Simulation summary

Rb2NbF6 (rubidium niobium fluoride) (P-3m1) by r2SCAN => hole mass (in the ab plane) 44 m_e
Ag2HgGeSeS3 (Cm) by r2SCAN => hole mass (along b) 0.47 m_e, hole mass (at 16° from the normal to the ab plane) 1.6 m_e, hole mass (at 16° from a) 2.8 m_e
Rb2AgInCl6 (rubidium silver indium chloride) (R-3) by r2SCAN+rVV10 => hole mass (in the ab plane) 0.95 m_e, hole mass (along c) 0.94 m_e
FePaGe2O8 (I-4m2) by r2SCAN+U => hole mass (in the ab plane) 1.7 m_e, hole mass (along c) 6.6 m_e
V3OF7 (C2221) by r2SCAN+U => hole mass (along a) 6.4 m_e, hole mass (along c) 10 m_e
Pu3PN3 (R-3) by r2SCAN => hole mass (in the ab plane) 4.9 m_e, hole mass (along c) 3.9 m_e
Ba5Y2Al2ZrO13 (P63/mmc) by r2SCAN => hole mass (in the ab plane) 2.3 m_e, hole mass (along c) 11 m_e
SrP2 (strontium phosphide) (P21/c) by r2SCAN => hole mass (at 7° from the normal to the ab plane) 0.55 m_e, hole mass (along b) 0.87 m_e, hole mass (at 7° from a) 2.5 m_e
GeIr2Se5 (P2/m) by r2SCAN+rVV10 => hole mass (at 2° from a) 0.71 m_e, hole mass (at 2° from the normal to the ab plane) 3.3 m_e, hole mass (along b) 5.8 m_e
FrBi2F7 (Cmmm) by r2SCAN => hole mass (along c) 0.36 m_e, hole mass (along b) 1.4 m_e, hole mass (along a) 4.8 m_e
Tl2BiGaO4 (Pmn21) by r2SCAN+rVV10 => hole mass (along a) 0.61 m_e, hole mass (along b) 2.1 m_e, hole mass (along c) 2.5 m_e
LaUO4 (lanthanum uranium oxide) (R-3m) by r2SCAN+U => hole mass (in the ab plane) 3.1 m_e
Cs4As2O7 (C2) by r2SCAN => hole mass (at 7° from a) 10 m_e, hole mass (along b) 13 m_e
K2PtC2 (P-3m1) by r2SCAN => hole mass (in the ab plane) 44 m_e, hole mass (along c) 0.17 m_e
Ac6MnSi2S14 (P3) by r2SCAN+rVV10 => hole mass (in the ab plane) 5.7 m_e, hole mass (along c) 6.2 m_e
RbCdTiCl6 (rubidium cadmium titanium chloride) (Cc) by r2SCAN+U+rVV10 => hole mass (along b) 4.3 m_e, hole mass (along a) 14 m_e